Simulation summary

compound  system  theory  remark  Gibbs energy barrier at 80 °C (largest rise from the reactants or any minimum reached first) [kJ/mol]  log10 of the Eyring rate per bond in s⁻¹ (80 °C, 1 mol/L of preassociated etchant)
aqueous HF plus H3O⁺ etching step breaking the Si-O bond of Si(C2H5)(CH3)2-OSiH3 (silylated oxide or low-k film cluster model)  explicit solvation by 3 extra waters, 1 molar etchant in preassociated form, direct channel, not via an adduct  ωB97M-V/SMD//B3LYP-D4  this method missed its lab check; the change with temperature is unreliable  89.5  -0.4